Simulation summary

Compound; Case; Method; Remark; Result
the reaction CCF3* → CCF2* + F* on Ir(100); -; rev-vdW-DF2; this method missed its lab check; forward activation barrier from the adsorbed reactant 1.05 eV
HCOOH* → HCOO* + H* on Mo(321) precovered with 2.7 CH2CHCH2/nm²; supercell area of 1.11 nm²; RPBE//rev-vdW-DF2; -; "forward activation barrier from the adsorbed reactant 0.29 eV; E_a,rev (from separately adsorbed products) 1.69 eV; ΔΔE_TS (covered − clean, each vs. gas phase) -0.11 eV"
step Rh(acac)3* → Rh(CH3C(O)CHC(CH2)O)(acac)2* + H* on the (211) face of rhodium precovered by 5.6 Al atoms per nm²; 1.78 nm² cell, acac: acetylacetonate; optB88-vdW//rev-vdW-DF2; the same calculation in rev-vdW-DF2 missed its lab check on clean surfaces' barriers; "forward activation barrier from the adsorbed reactant 0.49 eV; TS energy vs. gas-phase reactant -2.57 eV; ΔΔE_TS (covered − clean, each vs. gas phase) -0.21 eV"
the reaction CO2* → CO* + O* on Al-terminated RuAl(100) precovered with 11.2 CO per nm²; 1.07 nm² cell; r2SCAN+rVV10//rev-vdW-DF2; "the same calculation in rev-vdW-DF2 missed its lab check on clean surfaces' barriers; an adsorbed state may be short-lived; the layer rearranges into a higher form than its reference, and a lower one may exist; the top lies below the separated reactants or products"; forward activation barrier from the adsorbed reactant 0.69 eV
the reaction CCHNH2* → CCHNH* + H* on Co/Si-terminated CoSi2(110); -; rev-vdW-DF2; this method missed its lab check; forward activation barrier from the adsorbed reactant 1.04 eV
Al(CH3)2Cl(ads) → Al(CH3)Cl(ads) + CH3(ads) on Ni2Al3(10-11) with Al termination; -; rev-vdW-DF2; this method missed its lab check; "forward activation barrier from the adsorbed reactant 0.23 eV; TS energy vs. gas-phase reactant -1.48 eV"
CH3CH(CH3)OH* → CH3C(CH3)OH* + H* on Ru(0001) precovered with 4.9 C2H5/nm²; supercell area of 1.02 nm²; optB88-vdW//rev-vdW-DF2; "the same calculation in rev-vdW-DF2 missed its lab check on clean surfaces' barriers; the layer has a lower arrangement that the search missed; the search may have missed a lower arrangement of the layer"; "forward activation barrier from the adsorbed reactant 1.38 eV; TS energy vs. gas-phase reactant 0.68 eV; ΔΔE_TS (covered − clean, each vs. gas phase) 0.72 eV"